Calculated properties

Compound	Space group	Case	Functional	Remark	Result
SiH3(NiPr2) adsorbed on the hydroxylated anatase TiO2 (001) surface (4.7 terminal OH nm⁻²)	-	molecular adsorption, coverage 0.78 nm⁻²	r²SCAN+rVV10	not checked against measurements; the real surface's reconstruction is left out	adsorbate binding energy Eb (more negative = stronger binding) -0.90 eV
(111) surface of iridium carrying 3.9 O per nm² on the terrace	-	etch step *IrO + *O → IrO2(g) (the Ir is an adatom, and takes O from the terrace), 1.02 nm^2 surface supercell	rev-vdW-DF2//r²SCAN+rVV10	not checked against measurements	reaction energy to the adsorbed products, before desorption 0.27 eV
initially bare Cu(111), after adsorbing 1.5 H per nm²	-	0.66 nm² cell	r²SCAN+rVV10	-	nbb,broken per simulation cell 0.0
gaseous SbI2	-	name: antimony diiodide	B2GP-PLYP-D3(BJ)//ωB97X-D3(BJ)	not checked against measurements; a ground state's spin is unsure	electron affinity E(optimized neutral) − E(optimized anion) 2.08 eV
Ca2TiO4	Pbca, No. 61	-	DFT (LDA)	the same calculation in r2SCAN+rVV10 missed its lab check	static k value (at 0 K) 48.4
amorphous Al2O3 surface with an OH density of 7.2 nm⁻²	-	reaction O-H* + WF6 → O-WF5* + HF at a full inhibitor layer of acetic acid (bound by AcOH + OH* → C2H3O2* + H2O; 5.4 per nm²), simulation cell cross-section 1.11 nm²	optB88-vdW//r²SCAN+rVV10	not checked against measurements; one patch of a glass that a learned potential made; the reference layer relaxed to a lower form; the slab has a lower form	ΔE_rxn (separated reactants → separated products) 1.20 eV
InGaZnO4	P2/m, No. 10	oxygen–indium divacancy, Ga and Zn ordered in rows, charge 0, spin 1/2, on the In site with 6 O at a mean 2.19 Å and the O site with 3 In and 1 Zn at a mean 2.12 Å, about Cs symmetry, nucleus: In with 6 O at 2.09 to 2.26 Å, 2.22 Å from the atom with the most spin, mean of 2 alike	PBEsol on HSE06 geometries	-	CQ(¹¹⁵In) 136 MHz; net spin within the atom's Voronoi cell -0.004 electrons
amorphous Ta2O5 surface with an OH density of 4.7 nm⁻²	-	bis(ethylcyclopentadienyl)ruthenium adsorbed on a full inhibitor layer of butanethiol (bound by BuSH + OH* → C4H9S* + H2O; 3.1 per nm²), less one molecule per cell,, simulation cell cross-section 1.27 nm²	transition-state theory on optB88-vdW//r²SCAN+rVV10	not checked against measurements; one patch of a glass that a learned potential made; the slab has a lower form; with estimated vibrations	Arrhenius activation energy of molecular desorption at 250 °C 1.59 eV; base-10 logarithm of the rate constant for desorption of the intact molecule in s⁻¹ at 150 °C -0.7; base-10 logarithm of the rate constant for desorption of the intact molecule in s⁻¹ at 250 °C 2.9; base-10 logarithm of the rate constant for desorption of the intact molecule in s⁻¹ at 350 °C 5.4
C	Fd-3m, No. 227	O at a substitutional site, neutral charge state, spin magnetic moment 2 μB	r²SCAN + T-matrix and Boltzmann transport	this method missed its lab check; leaves out scattering by the defect's spin or reorientation	κL at 300 K with 1 × 10¹⁷ defects/cm³ 2330 W m⁻¹ K⁻¹; 300 K lattice thermal conductivity at a defect density of 1E18 cm-3 2230 W m⁻¹ K⁻¹; κL at 300 K with 1 × 10¹⁹ defects/cm³ 1680 W m⁻¹ K⁻¹; κph (T = 300 K, N_def = 1 × 10²⁰ cm⁻³) 789 W m⁻¹ K⁻¹; lattice thermal conductivity κL (300 K, 1e21 defects/cm³) 308 W m⁻¹ K⁻¹
interstitial F in amorphous In-Ga-Zn oxide (In:Ga:Zn = 1:3:6)	-	at a site where it rests at charge -1 as a fluoride ion, with F bonded to Ga at 1.95 Å, Zn at 2.02 Å, Fermi level at the conduction band minimum, against ½F2	DFT-HSE06	a learned potential made the glass; not checked against measurements; one site in one model	energy of formation for charge state -1 -3.73 eV
SnF4(001)	-	ligand transfer F* + BCl3 → Cl* + BFCl2, which hands Cl to a top Sn atom (originally bonded to 6 F), 1.65 nm² cell	transition-state theory on r²SCAN+rVV10	this method missed its lab check on barriers	log10(rate/s⁻¹) per free site, from the gas at 1 Torr and 150 °C -2.3; log10(rate/s⁻¹) per free site, from the gas at 1 Torr and 250 °C -1.7; log10(rate/s⁻¹) per free site, from the gas at 1 Torr and 350 °C -1.3; log10 of the first-order rate constant in s⁻¹ for reaction of the adsorbed reactant at 150 °C 5.6; log10 of the first-order rate constant in s⁻¹ for reaction of the adsorbed reactant at 250 °C 6.7; log10 of the first-order rate constant in s⁻¹ for reaction of the adsorbed reactant at 350 °C 7.4
Si dangling bond (backed by three C) with added SH near the interface of SiO2 on the polar faces of 4H-SiC	-	in the 4H-SiC, 0.8 Å away from interface 1 with SiO2, Si face (0001)	DFT-HSE06	one site in one model; one charge is only metastable; a lower structure may be missing; the passivant also bonds to other atoms; this method missed its lab check	defect level (+2/+1) above EV of 4H-SiC -0.28 eV
aqueous half-reaction [WO(OH)2(H2O)3]²⁺ + H⁺ + e⁻ ⇌ [WO(OH)(H2O)4]²⁺	-	-	ωB97M-V/SMD//B3LYP-D4 with no outer waters	this method missed its lab check; the method's mean absolute error on like measurements is 0.49 V	standard reduction potential on the SHE scale 0.15 V
Mo at the Σ7 (321)[-111] symmetric tilt grain boundary in fcc Rh	-	one solute atom per 0.81 nm²	RPBE	only its sign in r2SCAN was checked against measurements	Rice-Wang change in work of separation per solute atom, solute at its most stable site on either fracture surface (negative if embrittling) -0.23 eV
α-cristobalite SiO2(101) with 4.9 Q³ silanols/nm²	-	surface O atom (bonded to H and Si, and to Ga of the adsorbate; level with the adsorbate-free surface's top heavy atom) beside the adsorbed product of the step Ga-O-H* + HfCl4 → Ga-O-HfCl3* + HCl (earlier: GaMe3 binds at O-H and loses Me as CH4, then H2O replaces the grafted group's Me with OH, releasing CH4 (twice)), areal coverage of 0.61 per square nanometer	r²SCAN on r²SCAN+rVV10 geometries	the product may have lower forms	Bader atomic charge q(O) in the electronic ground state -1.46 e; q_Bader(O) with the core hole (hole charge included) -0.89 e
single W atom on freestanding 1H-WS2 monolayer with an S divacancy formed by removing the top and bottom S atoms of one column	-	at its final position after adsorption	r²SCAN+rVV10	-	QTAIM charge of W 0.34 e; Hirshfeld magnetic moment of W 0.00 μ_B; M_tot 0 μ_B; closest W-W contact 2.42 Å; nearest-neighbor W–S distance 2.58 Å